{"compound": "bixbyite In2O3", "space_group": "Ia-3", "system": "Ge on In's site next to N on O's site, charge +1, spin 1/2, on the In site with 6 O at a mean 2.18 Å, about C1 symmetry, nucleus: In with 5 O at 2.10 to 2.26 Å and 1 N at 2.50 Å, 2.5 Å from the atom with the most spin", "method": "PBEsol on HSE06 geometries", "remark": "this charge is never the stable one", "quadrupolar coupling constant C_Q of ¹¹⁵In [MHz]": -169, "site spin magnetisation (Voronoi-cell integration) [electrons]": 0.014}
{"compound": "monoclinic indium gallium zinc oxide", "space_group": "P2/m, monoclinic", "system": "Ga-site Re, Ga and Zn ordered in rows, charge +3, spin 1/2, about Cs symmetry, nucleus: In with 6 O at 2.11 to 2.36 Å, 3.72 Å from the atom with the most spin, mean of 2 alike", "method": "r²SCAN on HSE06 geometries", "remark": "the sign means little, as η is near 1", "quadrupolar coupling constant C_Q of ¹¹⁵In [MHz]": 178}